Calculated properties

Ni2Ce3Si8 (space group Cmmm, #65)
functional: r2SCAN
DOS(EF): 0.51 per eV per atom

ZrPa2Ca3N6 (space group C2/m, #12)
functional: r2SCAN
width of the photon-energy range with hyperbolic dispersion: 0.00 eV
average interband ε₂ between 800 and 2500 nm: 6.7

Zn7Ca2F18 (space group P-1, #2)
functional: r2SCAN
effective hole mass along a direction 7 degrees from the crystallographic b axis: 6.7 m0
effective mass of holes at 4° to the ab-plane normal: 12 m0
effective mass of holes at 10° to the bc-plane normal: 21 m0

Na3ThC4O12 (space group R32, #155)
functional: r2SCAN
minimum carbon–oxygen bond distance d_min: 1.25 Å
minimum sodium–oxygen bond distance d_min: 2.31 Å
minimum thorium–oxygen bond distance d_min: 2.40 Å